Calculated properties

Within r2SCAN+rVV10, K2PdH5 (P4/mmm) is found to have a density of 2.57 g/cm³, an energy above competing phases of 24 meV/atom, a cohesive energy of 2.54 eV/atom and a states at Fermi level of 0.09 per eV per atom.

LiMgIr$_2$ (Imm2, #44) was studied in DFT (r2SCAN), where its density equals 12.31 g/cm³, its cohesive energy equals 4.64 eV/atom and its states at Fermi level equals 0.63 per eV per atom.

Within r2SCAN+D4, ScTeBr (P21/m) is found to have a density of 4.49 g/cm³ and an energy above competing phases of 38 meV/atom.

Within DFT (r2SCAN), La4BC5 (P4/mmm) is found to have a density of 6.06 g/cm³, a cohesive energy of 6.34 eV/atom and a states at Fermi level of 0.28 per eV per atom.